Calculated properties

hydroxylated α-cristobalite SiO$_2$(101) with 4.9 single silanols per nm², reaction O-H* + SiMe3Cl + pyridine → O-SiMe3* + pyridine·HCl (first ligand exchange), A = 1.63 nm² per surface cell by rev-vdW-DF2//r2SCAN+rVV10 (remark: r2SCAN+rVV10 missed its lab check on barriers) → activation barrier from the adsorbed state 0.98 eV, transition-state energy relative to the separated reactants -0.36 eV, E$_b$,rev referenced to the adsorbed products 1.17 eV, energetic span δE, max(E$_j$ − E$_i$) with state j after state i, desorption included 0.98 eV